Computed values

Within HSE06, the (101) surface of ZrCo2Ni4 in I4/mmm (7.3 Å film) is found to have a calculated band-gap energy of 0.00 eV.